DFT results

CsGdTe2 (R-3m) | r2SCAN+rVV10 | E_f -1.65 eV per atom
Zr2C (#164) | r²SCAN | unscreened free-carrier plasma energy ħω_p 2.80 eV | lowest principal unscreened plasma frequency 1.98 eV | lowest-energy plasmon 16.10 eV | αs (opaque sample) 50 % | VLT (10 nm film) 39 % | hyperbolic bandwidth 0.00 eV
Y4Sc2Zn3C3 (#15) | r²SCAN | density of states at the Fermi level 0.62 per eV per atom
CrRhTiO6 (#102) | r2SCAN+U | magnetization 0.13 T | P(EF) 100 %